DFT results

PET-OMat-S (machine-learned potential) predicts that a (11-20) slab of WSiC2 (space group R3m, no. 160) (t_film = 7.8 Å) has a surface energy per unit area of 1.94 J/m².